Simulation summary

At the GW (G0W0@r²SCAN) level, Zn4TeSe3 (space group #160) shows a calculated bandgap of 1.8 eV.
According to DFT (r2SCAN), LaYAs2O8 (space group #82) has a shortest As–O distance of 1.70 Å, a shortest Y–O distance of 2.38 Å and a shortest La–O distance of 2.47 Å.
According to r²SCAN+rVV10, Nb7S12 (space group C2/m) has a Nb 4d electron count per atom (filled states) of 4.1, a S 3p electron count per atom (filled states) of 4.4 and a centre of gravity of the occupied S 3p states with respect to the Fermi energy of -3.56 eV.
According to r²SCAN+U+rVV10, Fe2KRbCl8 (space group #12) has a ΔEf of -1.5 eV atom⁻¹.